Mn-Ni-Al compound Mn₂NiAl [I4̄m2] by r2SCAN meta-GGA -> shortest Mn–Al bond length 2.57 Å, shortest Mn–Mn bond length 2.57 Å, shortest Mn–Ni bond length 2.57 Å
C₃₂H₂₈Co₃N₆O₁₀ [P1̄] by r2SCAN+rVV10 -> θCW -27 K
SrBON [P2₁/c] by r2SCAN meta-GGA -> number of 2p electrons per boron atom in filled states 1.2, B 2p-band center vs. VBM (occupied states) -4.09 eV, number of 2p electrons per oxygen atom in filled states 5.1, O 2p-band center vs. VBM (occupied states) -3.02 eV, number of 2p electrons per nitrogen atom in filled states 4.4, N 2p-band center vs. VBM (occupied states) -2.21 eV
PdSbF₆ [Fm3̄m] by r2SCAN meta-GGA -> Bader volume averaged over Pd sites 17.4 Å³, Bader volume averaged over Sb sites 9.5 Å³, Bader volume averaged over F sites 16.3 Å³
RbNaInF5 [C2/c] by r2SCAN meta-GGA -> electron effective mass at 9° from the c axis 0.58 m_e, effective mass of electrons in the plane perpendicular to that direction 0.64 m_e
C₄H₆PtS₆ [P2₁/c] by r2SCAN+rVV10 -> hole effective mass mh* at 4° from the (100) normal 1.1 m_e, effective hole mass along a direction tilted 4° from the c axis 3.6 m_e, hole mass along the b-axis 5.8 m_e
BaSrGa2Si2 [P63/mmc] by r2SCAN meta-GGA -> bulk modulus 56 GPa
SrMg5Ge2 [Immm] by r2SCAN meta-GGA -> average net Bader charge per Sr atom 1.34 e, average net Bader charge per Ge atom -3.18 e
MoTmO₄Cl [C2/m] by r2SCAN meta-GGA -> hole eff. mass (c direction) 0.55 m_e
Ta2FeCoIr2Zn2 [P-4m2] by r2SCAN meta-GGA -> electronic density of states at the Fermi level N(EF) 0.41 per eV per atom
potassium lithium manganese fluoride KLiMn₂F₆ [R3] by r2SCAN+U -> mean atomic volume 13 A^3/atom
C6H11Cd2Cl5N2O3 [P-1] by r2SCAN+rVV10 -> stiffness coefficient c44 8.0 GPa, stiffness coefficient c55 4.3 GPa, stiffness coefficient c66 7.0 GPa, stiffness coefficient c14 2.1 GPa, stiffness coefficient c15 1.1 GPa, stiffness coefficient c16 -1.5 GPa
Ba-Pd-Pt-Ga compound BaPdPt₂Ga₄ [R3̄m] by r2SCAN meta-GGA -> average net Bader charge per Ba atom 1.24 e, average net Bader charge per Pd atom -0.40 e, average net Bader charge per Pt atom -1.21 e, average net Bader charge per Ga atom 0.40 e
nickel palladium sulfide Ni₂PdS₄ [Fd3̄m] by r2SCAN meta-GGA -> Bader volume averaged over Ni sites 9.4 Å³, Bader volume averaged over Pd sites 19.1 Å³, Bader volume averaged over S sites 18.5 Å³
chromium nitride Cr₂N [Pbcn] by r2SCAN meta-GGA -> max. atomic-sphere spin moment ms 2.09 Bohr magnetons, energy of the most stable non-altermagnetic spin configuration with respect to the most stable altermagnetic one -194 meV per magnetic atom
VOF₂ [P2₁/c] by r2SCAN+U -> E_above_hull 27 meV atom⁻¹, calculated density 3.53 g/cm³; vs experiment: VOF2 (phase not stated): density = 3.396 g/cm³ (293 K, pycnometry)
cesium rubidium thallium bromide Cs₂RbTlBr₆ [P2₁/c] by r2SCAN+rVV10 -> shortest Tl–Br bond length 2.75 Å, shortest Rb–Br bond length 3.26 Å, shortest Cs–Br bond length 3.58 Å
BiSb₂As [R3m] by r2SCAN+rVV10 -> Bader volume averaged over Bi sites 35.0 Å³, Bader volume averaged over Sb sites 31.5 Å³, Bader volume averaged over As sites 25.3 Å³
Na3Ca2SbO6 [Fddd], 121Sb Mössbauer spectrum by r2SCAN meta-GGA -> δ(Sb) relative to InSb 7.58 mm/s, quadrupole coupling eQV_zz at the Sb site 0.83 mm/s, Vzz(Sb) -1.89 ×10²¹ V/m², EFG asymmetry parameter η at the Sb site 0.29
zirconium copper silicide Zr₃Cu₄Si₄ [Immm] by r2SCAN meta-GGA -> Zr 4d PDOS at EF (states/eV/Zr atom) 1.09, Cu 3d PDOS at EF (states/eV/Cu atom) 0.10, Si 3p PDOS at EF (states/eV/Si atom) 0.13
C7H9LiO9S [P-1] by r2SCAN+rVV10 shifted to the HSE06 gap -> direct absorption onset at α = 1 μm⁻¹ 3.29 eV, calculated offset of the absorption onset above the band gap 0.11 eV, direct absorption onset at α = 10 μm⁻¹ 4.10 eV, direct absorption coefficient at 589 nm 0.00 per μm, ideal solar cell efficiency η (thickness L = 0.5 μm, direct absorption) 1.7 %
VN₃S₂Br₂ [P1̄] by r2SCAN+rVV10 -> number of 3d electrons per vanadium atom in filled states 3.3, V 3d-band center vs. VBM (occupied states) -3.04 eV, number of 2p electrons per nitrogen atom in filled states 3.7, N 2p-band center vs. VBM (occupied states) -4.31 eV, number of 3p electrons per sulfur atom in filled states 2.8, S 3p-band center vs. VBM (occupied states) -4.93 eV
Sr2Pd3SnGe4 [P-4m2] by r2SCAN meta-GGA -> L* 78, redness (a*) 3, colour coordinate b* 8, chroma in the CIE L*a*b* colour space 8
strontium bismuth selenide Sr₆BiSe₄ [Cmcm] by r2SCAN+rVV10 -> DOS(EF) (with SOC) 0.04 per eV per atom